DFT results

[WC] monoclinic ordered TiSi0.5Ge0.5 (#12), under +2.4% of biaxial strain in the (001) plane (on the ordered crystal's own axes): electronic density of states near the Fermi level (within about 0.4 eV) = 0.613 states/eV per atom
[rev-vdW-DF2] hexagonal NbWS2Se2 (#187) (remark: doubtful): electronic density of states near the Fermi level (within about 0.4 eV) = 0.414 states/eV per atom
[SCAN] tetragonal ZnMn2Se4 (#141), Mg(Zn), 1 in 4: electronic density of states near the Fermi level (within about 0.4 eV) = 0.343 states/eV per atom, near-EF spin polarization = 99.35 %, total magnetic moment per cell = 32 μB, maximum atom-resolved spin moment = 4.041 μB
[WC] orthorhombic HfTiN (#65), Fe(Ti), 1 in 8: electronic density of states near the Fermi level (within about 0.4 eV) = 0.537 states/eV per atom, near-EF spin polarization = 3.06 %, total magnetic moment per cell = 1.632 μB, maximum atom-resolved spin moment = 1.578 μB
[GGA-PBE] orthorhombic HfZr2Ni3Al3 (#38): electronic density of states near the Fermi level (within about 0.4 eV) = 0.525 states/eV per atom
[BLYP] tetragonal V2CoNiSi2 (#115) (remark: doubtful): electronic density of states near the Fermi level (within about 0.4 eV) = 0.698 states/eV per atom, near-EF spin polarization = 54.09 %
[rVV10] trigonal Mo3ReS7Te (#156), neutral Re(Mo) (site 1 of 3), 36-atom cell: electronic density of states near the Fermi level (within about 0.4 eV) = 0.401 states/eV per atom
[DFT-LDA] rhombohedral AuZn (#166): electronic density of states near the Fermi level (within about 0.4 eV) = 0.233 states/eV per atom
[DFT-LDA] monoclinic ZrSe3 (#11), neutral Se(i), 32-atom cell: electronic density of states near the Fermi level (within about 0.4 eV) = 0.167 states/eV per atom
[GGA-PBEsol] tetragonal HfVO4 (#113): electronic density of states near the Fermi level (within about 0.4 eV) = 0.353 states/eV per atom, near-EF spin polarization = 95.14 %, maximum atom-resolved spin moment = 0.792 μB
[DFT-LDA] tetragonal PtCo2NiAl4 (#123): electronic density of states near the Fermi level (within about 0.4 eV) = 0.486 states/eV per atom
[r²SCAN] orthorhombic V2TaNbO8 (#25): electronic density of states near the Fermi level (within about 0.4 eV) = 0.169 states/eV per atom, near-EF spin polarization = 85.25 %, maximum atom-resolved spin moment = 1.689 μB
[r²SCAN+rVV10] orthorhombic ThWB4 (#65), Mo(W), 1 in 4: electronic density of states near the Fermi level (within about 0.4 eV) = 0.309 states/eV per atom
[r²SCAN] monoclinic ordered Hf0.75Zr0.25N (#8): electronic density of states near the Fermi level (within about 0.4 eV) = 0.240 states/eV per atom
[GGA-PBEsol] hexagonal ordered Hf0.5Zr0.5N (#187): electronic density of states near the Fermi level (within about 0.4 eV) = 0.252 states/eV per atom
[rev-vdW-DF2] WSnS2Se2 (P3m1), neutral S vacancy (next to 3 W), 24-atom cell: electronic density of states near the Fermi level (within about 0.4 eV) = 0.360 states/eV per atom